Calculated properties

Al2BiLuO6 (R3, No. 146), Sn substitutional on Bi (Sn_Bi), 1 in every 4 substituted
functional: DFT-LDA
remark: doubtful: it includes the strain energy of another functional's geometry
substitutional energy: 0.43 eV

Ga2AlAsSb2 (P3m1), Ge substituting for Sb (next to 3 Al and 1 Ga), 1 in 8
functional: r2SCAN meta-GGA
remark: doubtful: it includes the strain energy of another functional's geometry
substitutional energy: 0.75 eV

calcite-type BInO3, Si substitutional on B (Si_B), 1 in every 8 substituted
functional: AM05
remark: doubtful: it includes the strain energy of another functional's geometry
substitutional energy: 2.28 eV

ordered Zn2Sn0.5Si0.5O4 (F-43m, No. 216), N substitutional on O (N_O) (1-fold site), 1 in every 32 substituted
functional: MACE-MPA-0 (machine-learned potential)
substitutional energy: 4.02 eV

HfSTe (P3m1), I substituting for S, 1 in 9
functional: optB88-vdW
remark: doubtful: it includes the strain energy of another functional's geometry
substitutional energy: 1.19 eV

MoAg (P21/m), W substituting for Mo, 1 in 16
functional: DFT (PBE)
remark: doubtful: it includes the strain energy of another functional's geometry
substitutional energy: 0.24 eV

C15 V2Zr (Fd-3m, No. 227), Hf substitutional on Zr (Hf_Zr), 1 in every 8 substituted
functional: r2SCAN meta-GGA
substitutional energy: -0.09 eV

Te (P3121, No. 152), As substitutional (As_Te), 1 in every 27 substituted
functional: DFT (PBEsol)
remark: doubtful: it includes the strain energy of another functional's geometry
substitutional energy: 0.31 eV

CuPt-ordered In0.5Ga0.5As, Sn substitutional on In (Sn_In), 1 in every 7 substituted
functional: PBE+D3(BJ)
remark: doubtful: it includes the strain energy of another functional's geometry
substitutional energy: 0.77 eV

ordered Mg0.5Zn0.5O (P-4m2, No. 115), Sn substitutional on Zn (Sn_Zn), 1 in every 8 substituted
functional: PBE+D3(BJ)
remark: doubtful: it includes the strain energy of another functional's geometry
substitutional energy: 1.71 eV

NbO5Ta (P2/m, No. 10), Hf substitutional on Ta (Hf_Ta), 1 in every 4 substituted
functional: r2SCAN meta-GGA
substitutional energy: 0.74 eV

InB2PAs2 (P3m1), Zn substituting for B (next to 4 As), 1 in 8
functional: DFT-LDA
remark: doubtful: it includes the strain energy of another functional's geometry
substitutional energy: -0.45 eV

Al2GaN3 (Cmc21, No. 36), C substitutional on N (C_N) (next to 2 Al and 2 Ga), 1 in every 18 substituted
functional: DFT (PBEsol)
substitutional energy: 4.56 eV

AcBa3 (P63/mmc, No. 194), La substitutional on Ba (La_Ba), 1 in every 18 substituted
functional: DFT (PBEsol)
substitutional energy: 0.32 eV

ordered Sn0.25Si0.75O2 (Cmmm, No. 65), As substitutional on O (As_O) (next to 3 Si), 1 in every 32 substituted
functional: SevenNet-0 (machine-learned potential)
remark: doubtful: it relaxed to a cell whose proportions differ from the given one's by over 8%
substitutional energy: 8.41 eV

MgMnSeTe (Pm), Cu substituting for Mn, 1 in 8
functional: RPBE
remark: doubtful: it includes the strain energy of another functional's geometry
substitutional energy: 0.67 eV